Computed values

HSE06+D3(BJ) run on Hg2MnTcF12 (C2/m) (remark: doubtful: the cells may be in different spin or electronic states, so their differences needn't come from the stated change) finished: calculated band gap = 1.06 eV
PBEsol run on CaB4 (Pnma, No. 62) finished: calculated band gap = 0.00 eV
HSE06 run on Cs2BaI4(100) slab (C2/m, No. 12), 13.4 Å slab finished: calculated band gap = 4.70 eV
SCAN+rVV10 run on IrAgPtNiAl4 (Amm2, No. 38) finished: calculated band gap = 0.00 eV
PBEsol run on HgZnTe2(110) slab (I-42d, No. 122), 8.9 Å slab finished: calculated band gap = 1.14 eV
HSEsol run on ZrGe2O6(10-10) slab (P-31m, No. 162), 12.7 Å slab finished: calculated band gap = 4.56 eV
HSE06 run on TaSn2 (I4/mcm), (101) surface, 6.5 Å film finished: calculated band gap = 0.00 eV
PBEsol run on BaGaAlTe4(100) slab (P4/nbm, No. 125), 8.4 Å slab finished: calculated band gap = 1.62 eV